1T-SiTe<sub>2</sub> (space group No. 164) was studied in r²SCAN+rVV10, where its vibrational free energy (50 K) equals 26 meV/atom, its vibrational free energy (100 K) equals 20 meV/atom, its vibrational free energy (200 K) equals -4 meV/atom, its vibrational free energy (298 K) equals -39 meV/atom, its vibrational free energy (600 K) equals -191 meV/atom and its vibrational free energy (1000 K) equals -452 meV/atom. Within r²SCAN+rVV10, AgZn<sub>2</sub>GaTe<sub>4</sub> (space group No. 121) is found to have a vibrational free energy (50 K) of 21 meV/atom, a vibrational free energy (100 K) of 15 meV/atom, a vibrational free energy (200 K) of -13 meV/atom, a vibrational free energy (298 K) of -51 meV/atom, a vibrational free energy (600 K) of -214 meV/atom and a vibrational free energy (1000 K) of -489 meV/atom. Sr2MnN3 (space group P-1) was studied in DFT-r2SCAN, where its vibrational free energy (50 K) equals 60 meV/atom, its vibrational free energy (100 K) equals 58 meV/atom, its vibrational free energy (200 K) equals 46 meV/atom, its vibrational free energy (298 K) equals 26 meV/atom, its vibrational free energy (600 K) equals -72 meV/atom and its vibrational free energy (1000 K) equals -258 meV/atom. Within DFT-r2SCAN, SrSb<sub>2</sub>O<sub>6</sub> (space group No. 193) is found to have a vibrational free energy (50 K) of 70 meV/atom, a vibrational free energy (100 K) of 68 meV/atom, a vibrational free energy (200 K) of 59 meV/atom, a vibrational free energy (298 K) of 43 meV/atom, a vibrational free energy (600 K) of -42 meV/atom and a vibrational free energy (1000 K) of -209 meV/atom.